## alpha-cristobalite SiO2 in P41212, -2% uniaxial strain along [110]
BKS (force field) results
E<sub>strain</sub>: 0.978 meV/atom
uniaxial tensile stress (negative in compression): -1.172 GPa

## CuInO2 in P3m1
GGA-PBEsol results
electronic density of states near the Fermi level (within about 0.2 eV): 0.428 states/eV per atom
mean carrier speed at the Fermi energy: 1.964 10⁵ m/s